* InGaZnO4 (amorphous, low density, 4.75 g/cm³), O atom (bonded to 1 In, 1 Ga and 1 Zn; to 1 In, 1 Ga and 2 Zn without the defect; 2.56 Å from the defect) at an O vacancy (charge +2; the missing O was bonded to 1 In, 1 Ga and 1 Zn; nearest metals Zn at 2.3 Å, In at 3.3 Å, Ga at 3.3 Å and In at 3.6 Å): r2SCAN meta-GGA (remark: such values missed their lab check; a learned potential made the glass) quadrupole coupling C_Q of ¹⁷O -3.45 MHz, field-gradient asymmetry η 0.67
* In-Zn-O in the amorphous phase (In:Zn at. ratio 1:3), O atom (bonded to 2 In and 2 Zn; 2.71 Å from the defect) at an O vacancy (charge 0; the missing O was bonded to 2 In and 2 Zn; nearest metals Zn at 1.6 Å, In at 2.0 Å, Zn at 2.2 Å, In at 2.6 Å and Zn at 2.7 Å): HSE06 on r2SCAN geometries (remark: such values missed their lab check; a learned potential made the glass; it may ionize in a larger cell) quadrupole coupling C_Q of ¹⁷O 3.31 MHz
* amorphous In-Ga-Zn oxide (In:Ga:Zn = 2:1:1), O atom (bonded to 1 In, 1 Ga and 1 Zn at 1.87 to 2.10 Å), defect-free, quenched sample 4: r2SCAN with semicore states (remark: such values missed their lab check; a learned potential made the glass) quadrupole coupling C_Q of ¹⁷O 3.64 MHz
* amorphous In-Zn oxide (In:Zn = 1:1), O atom (bonded to 4 In at 2.09 to 2.25 Å), defect-free, quenched sample 4: LAK on r2SCAN geometries (remark: such values missed their lab check; a learned potential made the glass; the sign means little, as η is near 1) quadrupole coupling C_Q of ¹⁷O 1.91 MHz
* amorphous mixed oxide of indium, gallium and zinc in the atomic proportions 1:3:2, O atom (bonded to 2 Ga and 1 Zn; 3.17 Å from the defect) at interstitial H (charge -1; as H on metal; nearest metals In at 1.8 Å, Zn at 2.2 Å, Zn at 2.9 Å, Zn at 2.9 Å and Ga at 3.1 Å): HSE06 on r2SCAN geometries (remark: such values missed their lab check; a learned potential made the glass; usually not the lowest form at this charge; includes a lasting rearrangement of the glass) quadrupole coupling C_Q of ¹⁷O 4.67 MHz
* amorphous mixed oxide of indium, gallium and zinc in the atomic proportions 10:1:1, O atom (bonded to 4 In at 2.14 to 2.28 Å), non-defective cell, melt-quench realization 4: HSE06 on r2SCAN geometries (remark: such values missed their lab check; a learned potential made the glass) quadrupole coupling C_Q of ¹⁷O -2.43 MHz